Within r²SCAN, C substituting for O near the a-SiO₂/a-InGaZnO₄ interface (depth in a-InGaZnO₄ = 4.0 Å, relative to interface 1) (remark: one site in one model; one charge is only metastable; the glass itself may hold the carrier; includes a wider rearrangement of the stack; an unsure charge correction; the same calculation in HSE06 missed its lab check) is found to have a transition level above valence band of amorphous InGaZnO4 (+5/+4) of -0.18 eV.
An arsenic-on-gallium substitution (As_Ga) in gallium(III) phosphide (spin state with total moment 0 μB for defect charge +2 and 1 μB for defect charge +1) was studied in HSE06 (remark: the same atoms are lower as another defect), where its mass-weighted displacement ΔQ between the charge states (+2/+1) equals 1.42 amu^½ Å and its largest displacement of an atom between the charge states (+2/+1) equals 0.09 Å.
Within r²SCAN + harmonic transition-state theory, Cl migration by the interstitial mechanism in TiAl in P4/mmm (in the slowest direction, within the (001) plane) (remark: not checked against measurements; run without spin, though r2SCAN would give the crystal moments; most of the impurity would be trapped at vacancies, so a measured diffusivity would be lower) is found to have a log10 of the diffusivity in m²/s (100 °C) of -29.0, a log10 of the diffusivity in m²/s (400 °C) of -18.7, a log10 of the diffusivity in m²/s (800 °C) of -13.9, an activation energy of diffusion (Arrhenius slope at 400 °C) of 1.71 eV and a log10 of the diffusion prefactor D0 in m²/s (400 °C) of -5.9.
A recoiling Hf atom in HfO2 (monoclinic baddeleyite structure, axes a < b < c, β = 99°, bonded to 7 O, 192-atom cell at 0 K, kicked along [-0.6 -0.44 1], 25° from pointing at a bonded neighbour, on a line that passes 0.9 Å from the O atom 2.0 Å ahead, one trajectory after a recoil of 17.2 eV) was studied in HSE06 on r²SCAN geometries (remark: not checked against measurements), where its energy stored in the relaxed damage equals 2.85 eV.
Within G0W0@ωB97X-D3(BJ)//ωB97X-D3(BJ), gaseous Ge(NH2)(dmamp) (name: amido(1-dimethylamino-2-methyl-2-propoxo)germanium) (remark: not checked against measurements) is found to have a binding energy of occupied level 25 (counted from the highest, with levels of like energy grouped) of 28.9 eV and a binding energy of occupied level 26 (counted from the highest, with levels of like energy grouped) of 29.9 eV.
S on Si's site near the interface of pseudomorphic Si0.75Ge0.25 on Si(001) (interface 1, 2.1 Å into Si₀.₇₅Ge₀.₂₅, 4×Si coordination) was studied in HSE06 (remark: one site in one model; shallow levels aren't counted), where its stable charge with the Fermi level at the VBM of Si0.75Ge0.25 equals 2 e and its stable charge with the Fermi level at the CBM of Si0.75Ge0.25 equals 0.00 e.
The etch step Cl2(g) → Cl (on a further Ge) + Cl (on the site's own Ge and its neighbour Ge), with the surface's Ge-Ge and Ge-Ge (the named bond) parted (the first reaction of Cl2 near the Ge-Ge chain bond of (*Ge)(*GeH)2GeCl) on Ge(110), with one H on each top Ge atom (1.36 nm² cell) was studied in transition-state theory on RPBE//r²SCAN+rVV10 (remark: r2SCAN+rVV10 missed its lab check on barriers; another bond may react more easily), where its log10 of the rate of crossing the barrier in s⁻¹ (from the gas at 1 Torr, per free site, 25 °C) equals -11.0, its log10 of the rate of crossing the barrier in s⁻¹ (from the gas at 1 Torr, per free site, 250 °C) equals -5.0 and its log10 of the rate of crossing the barrier in s⁻¹ (from the gas at 1 Torr, per free site, 600 °C) equals -1.7.
Within transition-state theory on r²SCAN+rVV10, the reaction C3H8(g) → CH(CH3)2* + H* (dissociative adsorption; CH(CH3)2 goes to the Al atom and H to the N atom) at two bonded surface atoms (bare Al and bare N) on clean (11-20) surface of AlN (slab area 1.07 nm² per cell) (remark: this method missed its lab check on barriers) is found to have a log10 of the rate of crossing the barrier in s⁻¹ (from the gas at 1 Torr, per free site, 1100 °C) of -1.3, a log10 of the rate of crossing the barrier in s⁻¹ (from the gas at 1 Torr, per free site, 1350 °C) of -0.7, a log10 of the rate of crossing the barrier in s⁻¹ (from the gas at 1 Torr, per free site, 1600 °C) of -0.2, a log10 of the rate constant of crossing the barrier in s⁻¹ (from the adsorbed state, 1100 °C) of 7.1, a log10 of the rate constant of crossing the barrier in s⁻¹ (from the adsorbed state, 1350 °C) of 7.9 and a log10 of the rate constant of crossing the barrier in s⁻¹ (from the adsorbed state, 1600 °C) of 8.5.